Simulation summary

* GaN (0001) surface, 2×2, Ga adatoms, otherwise adsorbate-free, neutral O atom on N's site, 1.05 nm² slab cell: r²SCAN+rVV10 (remark: the polar slab has an unscreened field) mean O–host bond length with O one atomic layer below the topmost layer 2.04 Å, mean length of the O atom's bonds to the host (in the fourth atomic layer) 2.02 Å, mean O-host bond distance (O in the 6th atomic layer) 2.02 Å